Calculated properties

According to DFT-r2SCAN, CsHgAsO4 (P2_1/m) has a m_e* (DOS) of 0.53 m0, a conduction-band effective DOS at 300 K of 9.7e+18 cm^-3, an energy separation to the next conduction band of 1.83 eV, a m_h* of 5.6 m0, a density-of-states mass m_d* for holes of 9.7 m0 and an effective density of states for holes at T = 300 K of 7.5e+20 cm^-3.

According to r2SCAN+rVV10, C5H4N2O5Sr (P2_1/c) has a m_e* (DOS) of 6.2 m0, a conduction-band effective DOS at 300 K of 3.9e+20 cm^-3, an energy separation to the next conduction band of 0.00 eV, a m_h* of 9.3 m0, a density-of-states mass m_d* for holes of 6.4 m0 and an effective density of states for holes at T = 300 K of 4.1e+20 cm^-3.

At the DFT-r2SCAN level, Sr2CuRuO6 (Cm) shows a m_e* (DOS) of 9.0 m0, a conduction-band effective DOS at 300 K of 6.8e+20 cm^-3, a splitting between the lowest CB and the next like-spin CB of 0.10 eV, a m_h* of 2.7 m0, a density-of-states mass m_d* for holes of 7.3 m0 and an effective density of states for holes at T = 300 K of 4.9e+20 cm^-3.

According to DFT-r2SCAN, cubic KAlO2 has a m_e* (DOS) of 0.45 m0, a conduction-band effective DOS at 300 K of 7.6e+18 cm^-3, an energy separation to the next conduction band of 3.20 eV, a m_h* of 2.0 m0, a density-of-states mass m_d* for holes of 11 m0 and an effective density of states for holes at T = 300 K of 9.2e+20 cm^-3.

According to r2SCAN+rVV10, Sr2PbCl6 (P4_2/mnm) has a m_e* (DOS) of 11 m0, a conduction-band effective DOS at 300 K of 9.1e+20 cm^-3, an energy separation to the next conduction band of 0.00 eV, a m_h* of 2.2 m0, a density-of-states mass m_d* for holes of 7.3 m0 and an effective density of states for holes at T = 300 K of 5e+20 cm^-3.

At the DFT-r2SCAN level, CsCdAsO4 (R-3) shows a m_e* (DOS) of 0.45 m0, a conduction-band effective DOS at 300 K of 7.6e+18 cm^-3, an energy separation to the next conduction band of 2.25 eV, a m_h* of 8.3 m0, a density-of-states mass m_d* for holes of 9.8 m0 and an effective density of states for holes at T = 300 K of 7.7e+20 cm^-3.

At the r2SCAN+rVV10 level, SrAgCrTe3 (P21/m) shows a m_e* (DOS) of 1.2 m0, a conduction-band effective DOS at 300 K of 3.5e+19 cm^-3, a splitting between the lowest CB and the next like-spin CB of 0.18 eV, a m_h* of 0.42 m0, a density-of-states mass m_d* for holes of 0.65 m0 and an effective density of states for holes at T = 300 K of 1.3e+19 cm^-3.

According to r2SCAN+U, Sr2AcUO6 (P2_1/c) has a m_e* (DOS) of 3.1 m0, a conduction-band effective DOS at 300 K of 1.4e+20 cm^-3, a splitting between the lowest CB and the next like-spin CB of 0.00 eV, an energy separation to the opposite-spin conduction band minimum of 0.17 eV, a density-of-states mass m_d* for holes of 27 m0 and an effective density of states for holes at T = 300 K of 3.5e+21 cm^-3.

According to r2SCAN+rVV10, C4H10O2SSn (Pnma) has a m_e* (DOS) of 0.58 m0, a conduction-band effective DOS at 300 K of 1.1e+19 cm^-3, an energy separation to the next conduction band of 0.28 eV, a m_h* of 3.7 m0, a density-of-states mass m_d* for holes of 6.3 m0 and an effective density of states for holes at T = 300 K of 4e+20 cm^-3.

According to r2SCAN+rVV10, Li2PbRuCl8 (P-1) has a m_e* (DOS) of 8.1 m0, a conduction-band effective DOS at 300 K of 5.7e+20 cm^-3, a splitting between the lowest CB and the next like-spin CB of 0.14 eV, a m_h* of 4.4 m0, a density-of-states mass m_d* for holes of 7.5 m0 and an effective density of states for holes at T = 300 K of 5.1e+20 cm^-3.

At the r2SCAN+rVV10 level, linarite (PbCu(SO4)(OH)2) shows a m_e* (DOS) of 3.3 m0, a conduction-band effective DOS at 300 K of 1.5e+20 cm^-3, a splitting between the lowest CB and the next like-spin CB of 0.00 eV, an energy separation to the opposite-spin conduction band minimum of 1.79 eV, a m_h* of 2.6 m0 and a density-of-states mass m_d* for holes of 3.2 m0.

At the r2SCAN+rVV10 level, MnScInTe3 (Cmcm) shows a m_e* (DOS) of 5.6 m0, a conduction-band effective DOS at 300 K of 3.4e+20 cm^-3, a splitting between the lowest CB and the next like-spin CB of 0.00 eV, a m_h* of 0.62 m0, a density-of-states mass m_d* for holes of 1.4 m0 and an effective density of states for holes at T = 300 K of 4e+19 cm^-3.

At the r2SCAN+U+rVV10 level, MnF4 (C2/c) shows a m_e* (DOS) of 7.8 m0, a conduction-band effective DOS at 300 K of 5.5e+20 cm^-3, a splitting between the lowest CB and the next like-spin CB of 0.35 eV, a m_h* of 17 m0, a density-of-states mass m_d* for holes of 17 m0 and an effective density of states for holes at T = 300 K of 1.8e+21 cm^-3.

According to r2SCAN+rVV10, ordered Mg0.25Cd0.75Te (I-42m) has a m_e* (DOS) of 0.13 m0, a conduction-band effective DOS at 300 K of 1.2e+18 cm^-3, an energy separation to the next conduction band of 1.21 eV, a m_h* of 0.67 m0, a density-of-states mass m_d* for holes of 1.9 m0 and an effective density of states for holes at T = 300 K of 6.5e+19 cm^-3.

At the r2SCAN+rVV10 level, NaPb2NpBr8 (P2/m) shows a m_e* (DOS) of 12 m0, a conduction-band effective DOS at 300 K of 1.1e+21 cm^-3, a splitting between the lowest CB and the next like-spin CB of 0.04 eV, an energy separation to the opposite-spin conduction band minimum of 0.45 eV, a m_h* of 8.4 m0 and a density-of-states mass m_d* for holes of 6.4 m0.

At the r2SCAN+rVV10 level, C27H20Br2O3 (P1) shows a m_e* (DOS) of 17 m0, a conduction-band effective DOS at 300 K of 1.7e+21 cm^-3, an energy separation to the next conduction band of 0.38 eV, a m_h* of 15 m0, a density-of-states mass m_d* for holes of 10 m0 and an effective density of states for holes at T = 300 K of 8.3e+20 cm^-3.

According to DFT-r2SCAN, RaIn2F8 (C2/m) has a m_e* (DOS) of 0.45 m0, a conduction-band effective DOS at 300 K of 7.6e+18 cm^-3, an energy separation to the next conduction band of 2.67 eV, a m_h* of 8.5 m0, a density-of-states mass m_d* for holes of 9.7 m0 and an effective density of states for holes at T = 300 K of 7.6e+20 cm^-3.

At the r2SCAN+U level, CrHfTaO6 (P42nm) shows a m_e* (DOS) of 1.4 m0, a conduction-band effective DOS at 300 K of 4.2e+19 cm^-3, a splitting between the lowest CB and the next like-spin CB of 0.32 eV, a m_h* of 7.0 m0, a density-of-states mass m_d* for holes of 10 m0 and an effective density of states for holes at T = 300 K of 8.3e+20 cm^-3.

At the DFT-r2SCAN level, Si2BP (I-42d) shows a m_e* (DOS) of 0.63 m0, a conduction-band effective DOS at 300 K of 1.3e+19 cm^-3, an energy separation to the next conduction band of 0.00 eV, a m_h* of 0.34 m0, a density-of-states mass m_d* for holes of 0.95 m0 and an effective density of states for holes at T = 300 K of 2.3e+19 cm^-3.

According to r2SCAN+rVV10, ordered KBr0.5Cl0.5 (R-3m) has a m_e* (DOS) of 0.41 m0, a conduction-band effective DOS at 300 K of 6.6e+18 cm^-3, an energy separation to the next conduction band of 1.99 eV, a m_h* of 4.0 m0, a density-of-states mass m_d* for holes of 6.4 m0 and an effective density of states for holes at T = 300 K of 4e+20 cm^-3.

At the r2SCAN+rVV10 level, TlMgScCl6 (P-31c) shows a m_e* (DOS) of 7.8 m0, a conduction-band effective DOS at 300 K of 5.5e+20 cm^-3, an energy separation to the next conduction band of 0.00 eV, a m_h* of 0.86 m0, a density-of-states mass m_d* for holes of 0.85 m0 and an effective density of states for holes at T = 300 K of 2e+19 cm^-3.

According to r2SCAN+U, LiUF4 (C2/c) has a m_e* (DOS) of 0.70 m0, a conduction-band effective DOS at 300 K of 1.5e+19 cm^-3, a splitting between the lowest CB and the next like-spin CB of 0.15 eV, a density-of-states mass m_d* for holes of 45 m0, an effective density of states for holes at T = 300 K of 7.5e+21 cm^-3 and a valence-band separation E_v1 − E_v2 within the VBM spin channel of 0.00 eV.

At the DFT-r2SCAN level, thenardite-type Cd2SiO4 shows a m_e* (DOS) of 0.32 m0, a conduction-band effective DOS at 300 K of 4.5e+18 cm^-3, an energy separation to the next conduction band of 3.57 eV, a m_h* of 3.5 m0, a density-of-states mass m_d* for holes of 4.7 m0 and an effective density of states for holes at T = 300 K of 2.5e+20 cm^-3.

According to r2SCAN+rVV10, C7H8BiBr3Te (P21/c) has a m_e* (DOS) of 2.5 m0, a conduction-band effective DOS at 300 K of 9.8e+19 cm^-3, an energy separation to the next conduction band of 0.00 eV, a m_h* of 9.6 m0, a density-of-states mass m_d* for holes of 11 m0 and an effective density of states for holes at T = 300 K of 8.6e+20 cm^-3.

According to r2SCAN+rVV10, C4H2Cl2N4O2 (C2/c) has a m_e* (DOS) of 11 m0, a conduction-band effective DOS at 300 K of 9.6e+20 cm^-3, an energy separation to the next conduction band of 0.00 eV, a m_h* of 3.5 m0, a density-of-states mass m_d* for holes of 3.2 m0 and an effective density of states for holes at T = 300 K of 1.5e+20 cm^-3.

At the r2SCAN+rVV10 level, C22H26N4O4 (P-1) shows a m_e* (DOS) of 5.9 m0, a conduction-band effective DOS at 300 K of 3.6e+20 cm^-3, an energy separation to the next conduction band of 0.11 eV, a m_h* of 6.6 m0, a density-of-states mass m_d* for holes of 5.4 m0 and an effective density of states for holes at T = 300 K of 3.2e+20 cm^-3.

According to DFT-r2SCAN, half-Heusler HfRhSb has a m_e* (DOS) of 3.5 m0, a conduction-band effective DOS at 300 K of 1.6e+20 cm^-3, an energy separation to the next conduction band of 0.43 eV, a m_h* of 0.50 m0, a density-of-states mass m_d* for holes of 1.7 m0 and an effective density of states for holes at T = 300 K of 5.5e+19 cm^-3.

According to r2SCAN+U, PbMnIrO6 (P-31c) has a m_e* (DOS) of 18 m0, a conduction-band effective DOS at 300 K of 1.9e+21 cm^-3, a splitting between the lowest CB and the next like-spin CB of 0.19 eV, a m_h* of 0.58 m0, a density-of-states mass m_d* for holes of 0.56 m0 and an effective density of states for holes at T = 300 K of 1.1e+19 cm^-3.

According to r2SCAN+rVV10, CH9Cl2N5 (P2_1/c) has a m_e* (DOS) of 4.2 m0, a conduction-band effective DOS at 300 K of 2.2e+20 cm^-3, an energy separation to the next conduction band of 0.00 eV, a m_h* of 12 m0, a density-of-states mass m_d* for holes of 11 m0 and an effective density of states for holes at T = 300 K of 9.7e+20 cm^-3.

At the DFT-r2SCAN level, Ca3Ga2O6 (I4/mmm) shows a m_e* (DOS) of 0.47 m0, a conduction-band effective DOS at 300 K of 8e+18 cm^-3, an energy separation to the next conduction band of 1.74 eV, a m_h* of 1.2 m0, a density-of-states mass m_d* for holes of 2.3 m0 and an effective density of states for holes at T = 300 K of 8.5e+19 cm^-3.

At the r2SCAN+U level, PbNi2GeO6 (R3) shows a m_e* (DOS) of 0.28 m0, a conduction-band effective DOS at 300 K of 3.7e+18 cm^-3, a splitting between the lowest CB and the next like-spin CB of 3.35 eV, an energy separation to the opposite-spin conduction band minimum of 0.00 eV, a m_h* of 7.6 m0 and a density-of-states mass m_d* for holes of 14 m0.

At the r2SCAN+rVV10 level, CsK2InBr6 (R3) shows a m_e* (DOS) of 0.83 m0, a conduction-band effective DOS at 300 K of 1.9e+19 cm^-3, an energy separation to the next conduction band of 2.24 eV, a m_h* of 14 m0, a density-of-states mass m_d* for holes of 19 m0 and an effective density of states for holes at T = 300 K of 2e+21 cm^-3.